First-principles data

Within optB88-vdW//r2SCAN+rVV10, the reaction [C4H9S]* + CCTBA → [C4H9S]Co2(CO)5(C6H10)* + CO (CCTBA = dicobalt hexacarbonyl tert-butylacetylene) at a full inhibitor layer of butanethiol (bound by BuSH → C4H9S* + ½ H2; 5.7 per nm²) on clean Ru(0001) surface (1.57 nm² cell) (remark: not checked against measurements; from a constrained structure, not a true saddle) is found to have a transition-state energy relative to the separated reactants of 6.55 eV and an activation barrier from the adsorbed state of 7.47 eV.

The reaction [C3H4F3S]* + MoO2Cl2 → Cl* + [C3H4F3S]MoO2Cl at a full inhibitor layer of CF3C2H4SH (bound by CF3C2H4SH → C3H4SF3* + ½ H2; 5.6 per nm²) on clean TiN(100) (1.78 nm² cell) was studied in r2SCAN+rVV10 (remark: not checked against measurements; other bonds change too), where its reaction energy between isolated reactants and isolated products equals 0.52 eV.